DFT results

La6BiSbO6 (Cm) was studied in DFT-r2SCAN, where its electron effective mass m* equals 0.86 m_e. TlInCl$_{6}$ (C2, #5) ((001) biaxial strain, ε$_{∥}$ = -3.6%, ε$_{⊥}$ = 0) was studied in HSE06+D3, where its electron effective mass m* equals 0.81 m_e. Within DFT-r2SCAN, ordered Cs$_{0.5}$Rb$_{0.5}$InBr$_{2}$ (P1, #1) is found to have an electron effective mass m* of 0.67 m_e. C$_{4}$H$_{12}$F$_{4}$O$_{2}$Se$_{2}$Sn$_{2}$ (P$\bar{1}$, #2) (external pressure of 2 GPa) was studied in rVV10, where its electron effective mass m* equals 1.60 m_e. Within DFT (LDA), Ce$_{2}$HfO$_{6}$ (P$\bar{3}$m1, #164) (-2% uniaxial strain parallel to [0001]) (remark: doubtful) is found to have an electron effective mass m* of 3.77 m_e. Within mBJ+SOC, ordered In$_{0.5}$Al$_{0.5}$Se (I$\bar{4}$2d, #122) is found to have an electron effective mass m* of 0.41 m_e. Li$_{9}$BiSb$_{2}$ (Immm, #71) (+0.75% equibiaxial strain in (001)) was studied in DFT-PBEsol (remark: doubtful), where its electron effective mass m* equals 0.36 m_e. Within DFT (LDA), ordered Hf$_{0.75}$Zr$_{0.25}$O$_{2}$ (I$\bar{4}$2m, #121) ((001) biaxial strain, ε$_{∥}$ = +2%, ε$_{⊥}$ = 0) is found to have an electron effective mass m* of 0.78 m_e. Within DFT-HSE06, Ba$_{2}$Ca$_{2}$PBiS (I4mm, #107) is found to have an electron effective mass m* of 0.26 m_e. Within r²SCAN+rVV10, N (nitrogen) (P6$_{3}$/mmc, #194) is found to have an electron effective mass m* of 1.74 m_e. Within DFT-r2SCAN, NiPt$_{3}$O$_{8}$ (P$\bar{3}$m1, #164) (+0.75% equibiaxial strain in (0001)) is found to have an electron effective mass m* of 1.98 m_e. BaSrLaTaO6 (Cm) was studied in vdW-DF-C09, where its electron effective mass m* equals 0.83 m_e. Ca$_{2}$Ti$_{2}$SnO$_{8}$ (C2/m, #12) was studied in DFT-PBEsol (remark: doubtful), where its electron effective mass m* equals 2.08 m_e. Within DFT-PBEsol, RbPbCl$_{3}$ (rubidium lead trichloride) (R$\bar{3}$c, #167) (same cell size and shape as RbPbBr$_{3}$) is found to have an electron effective mass m* of 0.46 m_e. C$_{7}$H$_{6}$Cl$_{4}$N$_{2}$O$_{2}$ (Cc, #9) (external pressure of 2 GPa) was studied in HSE06+D3, where its electron effective mass m* equals 3.43 m_e. calcite-type indium borate (R$\bar{3}$c, #167) (-2% uniaxial strain parallel to [1$\bar{1}$00]) was studied in DFT-PBEsol, where its electron effective mass m* equals 0.44 m_e.